## PbCdTe$_2$ [R3m]
SevenNet-l3i5 (machine-learned potential) results
cell volume per atom: 41.9 Å^3/atom

## Cs$_2$MnTe$_2$ [Ibam], -4.5% strain along [010], no Poisson relaxation
hybrid DFT (HSE06) results
maximum site-projected spin moment: 4.480 Bohr magnetons

## NbPBr [P$\bar{6}$m2]
PBE+D3(BJ) results
density: 5.834 g/cm^3
average nearest-neighbor distance: 2.583 Å
a: 3.264 Å
lattice parameter c: 12.57 Å
mean Nb-site bond distance (CN = 6): 2.583 Å

## Fe$_2$Co$_5$ [I4/mmm]
PET-OMat-S (machine-learned potential) results
K$_0$: 157 GPa

## RuNi$_2$Cd [Fm$\bar{3}$m]
DFT (PBE) results
enthalpy of formation: 0.29 eV/atom

## ZrTiN$_2$ [R$\bar{3}$m], under an applied pressure of 10 GPa
PET-OMat-S (machine-learned potential) results
cell volume per atom: 10.5 Å^3/atom

## cubic Li$_3$Bi [Fm$\bar{3}$m]
PBE+D3(BJ) results
cell volume per atom: 17.9 Å^3/atom

## Ga$_4$Te$_3$Se [P3m1]
HSE06@PBE results
remark: doubtful: the step to a band edge, which was taken from another method's bands, may not hold here
calculated minimum direct band gap: 0.717 eV